Compound	Space group	System	Method	Average volume per atom [Å3/atom]
Al3P2As	C222	at 1.5 GPa	PET-OMat-S (machine-learned potential)	21.3
InScK2O4	P2/m	-	GGA-PBEsol	13.9
ZrS2	P63mc	uniaxial strain ε = +3% along [11-20]	LDA	21.9
Pt2Ta2HfS10	C2/m	(100) plane strained biaxially by -0.75%	rVV10	20.5
Ni2ReCa2	C2/m	-	GGA-PBEsol	18.4
Mo2YSi2C	P4/mmm	-	SCAN+rVV10	15.4
AuCa4	Pm-3m	-	MACE-MPA-0 (machine-learned potential)	39.1
Sr2OIBr	Ima2	(100) plane strained biaxially by -0.75%	r²SCANh	29.8